DFT results

With transition-state theory on HSE06-D3(BJ)//r2SCAN+rVV10, we obtain for the reaction O-H* + CoCp2 → O-Co(C5H5)* + CpH (CoCp2 = bis(cyclopentadienyl)cobalt) at a full inhibitor layer of (dimethylamino)trimethylsilane (bound by SiMe3(NMe2) + H* → SiC3H9* + C2H7N; 2.8 per nm²), less one molecule per cell, on amorphous SiO2 with 4.1 OH/nm² (1.45 nm² slab cell, gas phase at 10 Pa) (remark: not checked against measurements; its electronic state is in doubt; one patch of a glass that a learned potential made; the slab has a lower form; with estimated vibrations) an Arrhenius-form activation energy for release of the gaseous product from the surface at 250 °C of 0.61 eV and a log10 of the desorption rate constant of the gaseous product in s⁻¹ at 250 °C of 12.8.

Calculations on the reaction Co(CO)3(NO) → Co(CO)2(NO)* + CO on amorphous Si3N4 with 4.3 NH2 and 4.3 NH per nm² (1.16 nm² cell, gas at 10 Pa) with transition-state theory on ωB97M-V//r2SCAN+rVV10 (remark: not checked against measurements; its edge-sharing tetrahedra may be unusually reactive; its electronic state is in doubt; one patch of a glass that a learned potential made; the slab has a lower form) yield an Arrhenius-form activation energy for release of the gaseous product from the surface at 250 °C of 0.14 eV and a log10 of the desorption rate constant of the gaseous product in s⁻¹ at 250 °C of 12.5.